According to r2SCAN+U, the rubidium potassium vanadium fluoride Rb2KVF6 (C2/m) has a calculated least direct gap of 1.89 eV.

As measured, InS (orthorhombic, Pnnm) has a band gap of 2.07 eV (4.2 K). As measured, InS (β, orthorhombic) has a smallest direct gap of 2.58 eV. According to HSE06, the indium sulfide InS (P63/mmc) has a calculated least direct gap of 1.70 eV and a calculated band gap with spin-orbit coupling of 1.70 eV.

According to HSE06, RbLiCoCl4 (P21/m) has a calculated least direct gap of 4.52 eV.

In the lab, In2S3 (β, I41/amd) shows a smallest direct gap of 2.03 eV (300 K, optical). According to r2SCAN+rVV10, the indium sulfide In2S3 (P61) has a calculated least direct gap of 2.13 eV.

At the HSE06 level, CuFeI2Cl2 (C2) shows a calculated least direct gap of 1.89 eV and a calculated band gap with spin-orbit coupling of 1.71 eV.

According to HSE06, Na3Sc2(BO3)3 (R-3c) has a calculated least direct gap of 5.39 eV and a calculated band gap with spin-orbit coupling of 5.39 eV.

According to r2SCAN+rVV10, the barium gold phosphide Ba2AuP (R3m) has a calculated least direct gap of 0.99 eV and a calculated band gap with spin-orbit coupling of 0.84 eV.

At the HSE06 level, the radium scandium fluoride RaSc2F8 (C2/m) shows a calculated least direct gap of 7.93 eV, a calculated band gap with spin-orbit coupling of 7.93 eV and a calculated least direct gap with spin-orbit coupling of 7.93 eV.

At the HSE06 level, Sr4P2Te (Fd-3m) shows a calculated least direct gap of 2.09 eV, a calculated band gap with spin-orbit coupling of 2.08 eV and a calculated least direct gap with spin-orbit coupling of 2.08 eV.

According to HSE06, C12H15ClN2OS (P-1) has a calculated least direct gap of 4.91 eV and a calculated band gap with spin-orbit coupling of 4.91 eV.

According to r2SCAN+rVV10, the cesium thulium telluride CsTm5Te8 (C2/m) (remark: 4f levels left out) has a calculated least direct gap of 1.31 eV, a calculated band gap with spin-orbit coupling of 0.85 eV and a calculated least direct gap with spin-orbit coupling of 1.05 eV.

According to HSE06, ZnIn2Te2S2 (P1) has a calculated least direct gap of 1.79 eV, a calculated band gap with spin-orbit coupling of 1.71 eV and a calculated least direct gap with spin-orbit coupling of 1.71 eV.

At the HSE06 level, Zn3GeF8 (Cm) shows a calculated least direct gap of 6.15 eV and a calculated band gap with spin-orbit coupling of 5.53 eV.

According to HSE06, Ba2AmMoO6 (C2/m) has a calculated least direct gap of 1.26 eV.

At the r2SCAN level, Fr2TiTe3O12 (R-3m) shows a calculated least direct gap of 2.59 eV, a calculated band gap with spin-orbit coupling of 2.27 eV and a calculated least direct gap with spin-orbit coupling of 2.59 eV.

According to r2SCAN+rVV10, the rubidium lithium neptunium selenide Rb3LiNp3Se8 (R-3m) has a calculated least direct gap of 0.99 eV and a calculated band gap with spin-orbit coupling of 0.86 eV.